| Formula | Symmetry | Theory | Remark | Energy of mixing from CdBeSSe and CdMgSSe in the Pmn21 structure [meV/atom] |
|---|---|---|---|---|
| BeCd2MgS2Se2 | Pm, no. 6 | WC | doubtful: it includes the strain energy of another functional's geometry | 14.41 |